Computed values

optB88-vdW run on RuPt in Pmma, in the FePt lattice finished: electronic density of states near the Fermi level (within about 0.4 eV) = 1.336 states/eV per atom